Computed values

Task: estimate the rev-vdW-DF2 result for a two-dimensional (2D) nanosheet of t-barium tetrafluorostannate (2 layers).
Answer: average nearest-neighbor distance 2.345 Å, geometric thickness (center to center of the outermost atoms) 19.33 Å and average interlayer spacing 11.01 Å

Q: What does GGA-PBE give for a (001)-oriented orthorhombic strontium stannate surface (No. 62) (5.8 Å film)?
A: The average nearest-neighbor distance is 2.096 Å, the vertical distance between the film's topmost and bottommost nuclei is 4.921 Å and the minimum nearest-neighbour distance is 1.964 Å.

Task: estimate the GGA-PBE result for a (100)-oriented PbSbO2Br surface (No. 107) (3.9 Å film).
Answer: average nearest-neighbor distance 2.314 Å, vertical distance between the film's topmost and bottommost nuclei 2.514 Å and minimum nearest-neighbour distance 1.939 Å

Task: estimate the GGA-PBEsol result for a (11-20)-oriented HgCd3SeTe3 surface (No. 160) (4.5 Å film).
Answer: average nearest-neighbor distance 2.685 Å, vertical distance between the film's topmost and bottommost nuclei 2.958 Å and minimum nearest-neighbour distance 2.568 Å

Q: What does GGA-PBE give for a (100)-oriented AlIn2As2Sb surface (No. 44) (4.4 Å film)?
A: The average nearest-neighbor distance is 2.569 Å, the vertical distance between the film's topmost and bottommost nuclei is 3.029 Å and the minimum nearest-neighbour distance is 2.422 Å.

Q: What does GGA-PBEsol give for a (100)-oriented Ga3PAs2 surface (No. 119) (4.0 Å film)?
A: The average nearest-neighbor distance is 2.345 Å, the vertical distance between the film's topmost and bottommost nuclei is 3.497 Å and the minimum nearest-neighbour distance is 2.276 Å.

Q: What does GGA-PBE give for a (11-20)-oriented ordered Zr0.25Ti0.75N surface (No. 166) (7.7 Å film)?
A: The average nearest-neighbor distance is 2.047 Å, the vertical distance between the film's topmost and bottommost nuclei is 6.242 Å and the minimum nearest-neighbour distance is 1.963 Å.

Task: estimate the PBE+D3(BJ) result for a two-dimensional (2D) nanosheet of BiSbSeTe2 (No. 160) (2 layers).
Answer: average nearest-neighbor distance 3.008 Å, geometric thickness (center to center of the outermost atoms) 17.05 Å and average interlayer spacing 9.893 Å

Task: estimate the GGA-PBEsol result for a (100)-oriented lithium gallate surface (No. 33) (10.8 Å film).
Answer: average nearest-neighbor distance 1.825 Å, vertical distance between the film's topmost and bottommost nuclei 9.023 Å and minimum nearest-neighbour distance 1.762 Å

Task: estimate the GGA-PBEsol result for the (110) surface of Sc2PtZn (Fm-3m) (9.3 Å film).
Answer: average nearest-neighbor distance 2.708 Å, vertical distance between the film's topmost and bottommost nuclei 7.157 Å and minimum nearest-neighbour distance 2.624 Å

Task: estimate the GGA-PBE result for a (11-20)-oriented ZnMg2STe2 surface (No. 156) (6.5 Å film).
Answer: average nearest-neighbor distance 2.546 Å, vertical distance between the film's topmost and bottommost nuclei 5.002 Å and minimum nearest-neighbour distance 2.331 Å

Task: estimate the rVV10 result for a two-dimensional (2D) nanosheet of ScGe2SbS5 (No. 156) (1 layer).
Answer: average nearest-neighbor distance 2.674 Å, geometric thickness (center to center of the outermost atoms) 12.63 Å and unit-cell parameter a 3.869 Å

Q: What does GGA-PBEsol give for the (111) surface of Ni (Fm-3m) (4.0 Å film)?
A: The average nearest-neighbor distance is 2.409 Å, the vertical distance between the film's topmost and bottommost nuclei is 1.950 Å and the minimum nearest-neighbour distance is 2.409 Å.

Q: What does GGA-PBEsol give for a (001)-oriented AlSc2N3 surface (No. 139) (13.0 Å film)?
A: The average nearest-neighbor distance is 2.063 Å, the vertical distance between the film's topmost and bottommost nuclei is 10.62 Å and the minimum nearest-neighbour distance is 2.027 Å.

Task: estimate the GGA-PBEsol result for the (11-20) surface of TiWC (P3m1) (7.5 Å film).
Answer: average nearest-neighbor distance 2.053 Å, vertical distance between the film's topmost and bottommost nuclei 5.968 Å and minimum nearest-neighbour distance 1.998 Å

Task: estimate the r²SCAN+D3(BJ) result for a two-dimensional (2D) nanosheet of ordered Hf0.5Zr0.5S2 (No. 12) (2 layers).
Answer: average nearest-neighbor distance 2.543 Å, geometric thickness (center to center of the outermost atoms) 8.782 Å and average interlayer spacing 5.883 Å

Task: estimate the GGA-PBE result for a (11-20)-oriented ordered Mg0.5Zn0.5O surface (No. 156) (6.6 Å film).
Answer: average nearest-neighbor distance 1.926 Å, vertical distance between the film's topmost and bottommost nuclei 5.035 Å and minimum nearest-neighbour distance 1.886 Å

Q: What does DFT-LDA give for a (11-20)-oriented Ca2BaSb2 surface (No. 164) (10.2 Å film)?
A: The average nearest-neighbor distance is 3.121 Å, the vertical distance between the film's topmost and bottommost nuclei is 7.558 Å and the minimum nearest-neighbour distance is 3.020 Å.

Task: estimate the r²SCAN+D3(BJ) result for a two-dimensional (2D) nanosheet of In4TeSeS2 (No. 8) (1 layer).
Answer: average nearest-neighbor distance 2.583 Å, geometric thickness (center to center of the outermost atoms) 5.610 Å, unit-cell parameter a 4.021 Å and unit-cell edge length b 6.915 Å

Task: estimate the r2SCAN meta-GGA result for the (100) surface of AgAl5 (C2/m) (14.0 Å film).
Answer: average nearest-neighbor distance 2.815 Å, vertical distance between the film's topmost and bottommost nuclei 11.75 Å and minimum nearest-neighbour distance 2.808 Å

Task: estimate the GGA-PBE result for a (010)-oriented film of W2RuZr3Si3 (about 12 Å thick ({10-10} on the underlying hexagonal axes), with Pt for the outermost Si).
Answer: average nearest-neighbor distance 2.595 Å, geometric thickness (center to center of the outermost atoms) 10.60 Å and shortest interatomic distance between a substituted site and the remainder of the film 2.647 Å

Q: What does GGA-PBE give for a (0001)-oriented Ti3Se4 surface (No. 176) (3.6 Å film)?
A: The average nearest-neighbor distance is 2.464 Å, the vertical distance between the film's topmost and bottommost nuclei is 4.495 Å and the minimum nearest-neighbour distance is 2.457 Å.

Task: estimate the GGA-PBEsol result for the (100) surface of In2GaNAs2 (Imm2) (5.8 Å film).
Answer: average nearest-neighbor distance 2.187 Å, vertical distance between the film's topmost and bottommost nuclei 4.679 Å and minimum nearest-neighbour distance 1.946 Å

Task: estimate the r2SCAN meta-GGA result for a (10-10)-oriented AlInCu2O4 surface (No. 164) (5.3 Å film).
Answer: average nearest-neighbor distance 1.866 Å, vertical distance between the film's topmost and bottommost nuclei 4.849 Å and minimum nearest-neighbour distance 1.829 Å

Task: estimate the GGA-PBEsol result for a (110)-oriented film of indium nitride (about 11 Å thick, with Ga for the outermost In).
Answer: average nearest-neighbor distance 2.035 Å, geometric thickness (center to center of the outermost atoms) 8.398 Å and shortest interatomic distance between a substituted site and the remainder of the film 1.924 Å

Q: What does r2SCAN meta-GGA give for a two-dimensional (2D) nanosheet of Sn3HfTe6S2?
A: The average nearest-neighbor distance is 2.757 Å, the geometric thickness (center to center of the outermost atoms) is 3.840 Å, the unit-cell parameter a is 3.920 Å, the unit-cell edge length b is 14.08 Å, the average nearest-neighbor distance around S (CN = 3) is 2.630 Å and the average nearest-neighbor distance around Te (CN = 3) is 2.936 Å.

Q: What does GGA-PBEsol give for the (11-20) surface of TaInS2 (P-6m2) (9.8 Å film)?
A: The average nearest-neighbor distance is 2.511 Å, the vertical distance between the film's topmost and bottommost nuclei is 8.442 Å and the minimum nearest-neighbour distance is 2.345 Å.

Task: estimate the GGA-PBEsol result for a (010)-oriented ordered NbW0.5Mo0.5 surface (No. 65) (4.5 Å film).
Answer: average nearest-neighbor distance 2.618 Å, vertical distance between the film's topmost and bottommost nuclei 2.278 Å and minimum nearest-neighbour distance 2.439 Å

Q: What does r²SCAN+rVV10 give for a sheet of GeO (P4/nmm) (2 layers)?
A: The average nearest-neighbor distance is 2.056 Å, the geometric thickness (center to center of the outermost atoms) is 6.451 Å and the average interlayer spacing is 4.355 Å.

Q: What does GGA-PBEsol give for a (11-20)-oriented hexagonal titanium diboride surface (10.6 Å film)?
A: The average nearest-neighbor distance is 1.929 Å, the vertical distance between the film's topmost and bottommost nuclei is 9.077 Å and the minimum nearest-neighbour distance is 1.687 Å.

Task: estimate the GGA-PBEsol result for a (11-20)-oriented Li4NCl surface (No. 166) (5.4 Å film).
Answer: average nearest-neighbor distance 1.983 Å, vertical distance between the film's topmost and bottommost nuclei 5.020 Å and minimum nearest-neighbour distance 1.850 Å

Q: What does GGA-PBEsol give for a (100)-oriented TlCu2Se2 surface (No. 139) (7.6 Å film)?
A: The average nearest-neighbor distance is 2.519 Å, the vertical distance between the film's topmost and bottommost nuclei is 6.155 Å and the minimum nearest-neighbour distance is 2.297 Å.